First-principles data

We ran DFT-LDA on CdZnGeO4 (Imma) (with the lattice vectors of CdZnSiO4) (remark: doubtful) and found that its hole effective mass mh* harmonically averaged over directions is 1.400 m₀.